Calculated properties

- Sn<sub>2</sub>RhLa<sub>2</sub> in C2/m, no. 12: r2SCAN volume 28.3 Å³ per atom
- In<sub>2</sub>CuSc<sub>3</sub> in P4/mmm, no. 123: r2SCAN largest spin moment within a sphere 0.38 μB
- Er<sub>3</sub>HoLi<sub>4</sub>S<sub>8</sub> in R-3m, no. 166: r2SCAN volume 20.0 Å³ per atom
- GaBeTlBr<sub>4</sub> in P2<sub>1</sub>/m, no. 11: r2SCAN+rVV10 electrons per atom (filled shells, Tl 6s) 2.0, band centre from the valence band top (filled shells, Tl 6s) -3.82 eV, electrons per atom (filled shells, Tl 6p) 0.7, electrons per atom (filled shells, Ga 4s) 1.9, band centre from the valence band top (filled shells, Ga 4s) -2.86 eV, electrons per atom (filled shells, Ga 4p) 0.8